DFT results

Calculations on CrB-type CaSi in Cmcm (at 2 GPa) with DFT (LDA) (remark: doubtful) yield a mean Fermi velocity of 3.382 10⁵ m/s.